polar orthorhombic (Pca21) ZrO2 with Sc on 6.25% of the cation sites and Mo on 3.12% of the cation sites, stress-free, one quasi-random Zr29Sc2MoO64 cell, uniform polarization reversal with the polar and spacer layers swapping roles
functional: DFT-r2SCAN
remark: not checked against measurements; another path to the same state is lower
switching barrier: 64.2 meV per formula unit